Calculated properties

Compound; Space group; Theory; Remark; Result
CaLaRhPd; C2; r²SCAN; -; volume 23.4 Å³ per atom
MnCo5P; P4/mmm; AM05; doubtful: it includes the strain energy of another functional's geometry; energy of formation -0.20 eV per atom
scandium monoxide; P6_3/mmc; GGA-PBEsol; -; volume 10.8 Å³ per atom
In2Ga3BP6; Pmm2; PBE0+SOC; -; volume 20.3 Å³ per atom
ordered Mg0.5Cd0.25Zn0.25S; P-4m2; PET-OMat-S+D3(BJ) (machine-learned potential); -; "lowest optical phonon at the zone centre (negative if imaginary) 50.68 cm⁻¹; mean lattice thermal conductivity at 300 K 8.358 W/(m K); lattice thermal conductivity across the c axis at 300 K 9.627 W/(m K); lattice thermal conductivity along the c axis at 300 K 5.821 W/(m K); mean lattice thermal conductivity at 300 K with a single isotope of each element 8.646 W/(m K)"
LaPd2Pt2Ag; Imm2; GGA-PBEsol; -; "density of states within about 0.2 eV of the Fermi level 0.748 states/eV per atom; shear modulus (Hill average) 60.47 GPa; Young's modulus (Hill average) 161.0 GPa; Poisson's ratio (Hill average) 0.331; longitudinal speed of sound in a polycrystal 4.276 km/s; transverse speed of sound in a polycrystal 2.147 km/s"
Ca3InO; Pm-3m; PBEsol+SOC; -; density of states within about 0.2 eV of the Fermi level 0.693 states/eV per atom
CaZn2SiGe; Cmcm; r²SCAN; -; "density of states within about 0.4 eV of the Fermi level 0.211 states/eV per atom; highest zone-centre vibration of the computed cell 377.8 cm⁻¹"
SrLa3Al8; P3m1; PET-MAD-S 1.6 (machine-learned potential); without LO-TO splitting; top optical phonon 245 cm⁻¹
magnesium cyanamide; R-3m; PET-MAD-S 1.6 (machine-learned potential); -; "mean lattice thermal conductivity at 300 K 23.82 W/(m K); lattice thermal conductivity across the c axis at 300 K 22.63 W/(m K); lattice thermal conductivity along the c axis at 300 K 26.20 W/(m K); mean lattice thermal conductivity at 300 K with a single isotope of each element 24.69 W/(m K)"
LuGa2AlO6; R-3; GGA-PBEsol; -; elastic Debye temperature 561.9 K
Sr2Ca2P2S; I4/mmm; DFT-LDA; -; volume 27.4 Å³ per atom